Calculated properties

r²SCAN predicts that an O atom (bonded to 1 In and 3 Zn; 3.70 Å from the defect) at interstitial H (charge +1; as a hydroxyl; nearest metals Zn at 2.4 Å, Zn at 2.4 Å, Zn at 2.5 Å, Zn at 2.7 Å and Zn at 2.8 Å) in amorphous In-Ga-Zn oxide (In:Ga:Zn = 1:1:4) (remark: not checked against measurements; a learned potential made the glass; without the cell's charged background, about 0.2 eV higher per unit of positive charge; with the core hole its sign may differ) has an O 1s binding energy shift without final-state effects, relative to the O average in the defect-free film of 0.17 eV and an O 1s binding energy shift in the initial-state approximation, relative to the same atom without the defect of -0.01 eV.
r2SCAN+rVV10 predicts that GeCl4 adsorbed on H/Si(100)-(2×1) at one H per dimer atom (1.18 nm² cell) has a supercell dipole moment change due to adsorption, positive when the positive end points to the vacuum of 0.00 e Å, a ZPE correction to E_ads of 0.01 eV and a harmonic ΔS of adsorption at 250 °C and 1 bar of -149 J/(mol K).
r2SCAN-D4//ωB97X-D3(BJ) predicts that an intermediate of the gas-phase protolysis Ru(EtCp)(dmpd) + HCl → Ru(EtCp)Cl + Hdmpd (singlet, whose only reacting bonds are the old Ru-C and the new H-C; Hdmpd: 2,4-dimethyl-1,3-pentadiene, dmpd: 2,4-dimethylpentadienyl) (remark: not checked against measurements) has an enthalpy minus the summed enthalpies of the isolated reactants, all at 298 K of 17.8 kJ/mol.
r2SCAN+rVV10 predicts that polar orthorhombic (Pca21) ZrO2 with Gd on 3.12% of the cation sites and Ta on 3.12% of the cation sites (stress-free, one quasi-random Zr30GdTaO64 cell, single domain, axis 1 the long one and 3 along the polarization as counted from fluorite) (remark: not checked against measurements) has a C44 of 87 GPa, a C55 of 88 GPa and a C66 of 124 GPa.
B2GP-PLYP-D3(BJ)//ωB97X-D3(BJ) gives gas-phase CHF2OCH3 fragmenting into CH3OCHF and atomic fluorine (parent molecule: difluoromethyl methyl ether) (remark: not checked against measurements) a 0 K bond dissociation energy of 5.21 eV.
r2SCAN+rVV10//rev-vdW-DF2 predicts that the reaction ZrCpCl2* → ZrCl2* + (Cp)* on Si-terminated ZrSi2(021) (axes c < a < b) (remark: this method puts whole depositions too far uphill) has a surface reaction energy ΔE, each adsorbate in its own cell of 1.09 eV.
r²SCAN gives the (021) twin boundary in C54 TiSi2 (with a the shortest axis and c the longest) a r_void,max (void center to nearest nucleus) of 2.36 Å.
r2SCAN ΔSCF on r2SCAN+rVV10 geometries predicts that a surface O atom (bonded to Si, and to Al of the adsorbate; 0.9 Å below the adsorbate-free surface's top heavy atom) beside reacted AlMe2Cl (split into CH3AlCl (on O) and CH3 (on Si)) on amorphous SiO2 after drying, with 1.4 free OH/nm² and exposed, strained Si centers (coverage 0.69 per nm²) (remark: its lab check passed, but had no case like this; one small patch, and a learned potential made the glass; the surface is metastable, as it has a lower form; other products may be lower) has a binding energy Eb of the oxygen 1s level with respect to the vacuum level of the surface without adsorbates (calibrated to one measured line) of 537.42 eV, a XPS chemical shift of O 1s from the substrate component of -0.74 eV, an initial-state contribution to the substrate-referenced oxygen 1s binding-energy shift of -0.60 eV and a final-state relaxation term in BE(O 1s) − BE(substrate O 1s) of -0.14 eV.
r2SCAN on r2SCAN+rVV10 geometries gives C substituting for N at the 180° domain wall on (10-10) in wurtzite AlN (the zigzag inversion boundary IDB*, charge -1, one defect per 93 Å² of wall, wall moving held flat) (remark: not checked against measurements; uncorrected for its images' field, which can attract the wall) a barrier to the wall stepping through the defect in the more favourable direction of 2.925 eV, a migration barrier for the domain-wall step through the defect, harder direction of 3.029 eV, a highest overall energy barrier for domain-wall motion past the defect in the easier direction of 3.172 eV and an overall barrier to wall passage through the defect, higher-barrier direction of 3.194 eV.
LAK on r2SCAN geometries predicts that Ga-doped ZnO (P63mc, 6.25% of Zn sites substituted, 2.6×10²¹ cm⁻³) (periodic array of neutral dopants, at the undoped r2SCAN lattice, no spin-orbit coupling) (remark: not checked against measurements) has a Fermi level position with respect to the conduction band edge (EF − Ec) of 1.736 eV.
HSE06-D3(BJ)//r2SCAN+rVV10 predicts that the etch step PF3(g) → F (on 2 Mg) + PF2 (on 2 Mg and 1 O) (PF3 breaking its P-F bond) on clean MgO(100) (1.41 nm² cell) (remark: the saddle covers only a later part of the step; the saddle may be that of another motion) has a calculated thin-slab bandgap (transition state, surface states included) of 4.81 eV.
ωB97M(2)//PBE0-D3(BJ) predicts that the gas-phase reaction ReO3(OtBu) → ReO3 + OtBu (remark: not checked against measurements) has a bond dissociation enthalpy (BDE) at 298 K of 426.6 kJ/mol.